DFT results

Sb-for-W substitution in amorphous W36Si14N50, averaged over sites by PBEsol on r2SCAN geometries (remark: not checked against measurements; a learned potential made the glass; the glass settled further at some sites; other atoms move most in some hops; sites were chosen for an easy hop of the host's atom) => activation barrier for a jump into an adjacent vacant W site 1.40 eV